DFT results

According to RPBE, H diffusion in bulk Cu (remark: the same calculation in r2SCAN missed its lab check) has an energy of the substitutional H above the most stable state of H there of 0.85 eV and an energy of the interstitial H above the most stable state of H there of 0.00 eV.
At the RPBE level, diffusion of hydrogen along the Σ5 (210)[001] symmetrical tilt grain boundary in body-centered cubic tungsten (remark: the same calculation in r2SCAN missed its lab check) shows an energy of the substitutional H above the most stable state of H there of 0.35 eV and an energy of the interstitial H above the most stable state of H there of 0.00 eV.
According to GGA-PBEsol, H diffusion along the coincidence interface of Mo(110) with Ta-terminated WC-type TaN(0001) (matched at 15:14 surface cells, rotated by 0.4°, TaN strained by 1.4% and -0.7%) (remark: the same calculation in r2SCAN missed its lab check; an idealized interface) has an energy of the substitutional H above the most stable state of H there of 2.53 eV and an energy of the interstitial H above the most stable state of H there of 0.00 eV.
At the GGA-PBEsol level, H diffusion along the Σ5 (001) twist grain boundary in fcc Rh (remark: the same calculation in r2SCAN missed its lab check) shows an energy of the substitutional H above the most stable state of H there of 1.14 eV and an energy of the interstitial H above the most stable state of H there of 0.00 eV.
At the GGA-PBEsol level, H diffusion along the coherent interface of Rh(111) with Ru(0001) (matched at 1:1 surface cells, rotated by 0°, Ru strained by -0.6% and -0.6%) (remark: the same calculation in r2SCAN missed its lab check; an idealized interface) shows an energy of the substitutional H above the most stable state of H there of 1.60 eV and an energy of the interstitial H above the most stable state of H there of 0.00 eV.
At the RPBE level, H diffusion along the Σ13 (431)[-111] STGB in bcc Mo (remark: the same calculation in r2SCAN missed its lab check) shows an energy of the substitutional H above the most stable state of H there of 1.36 eV and an energy of the interstitial H above the most stable state of H there of 0.00 eV.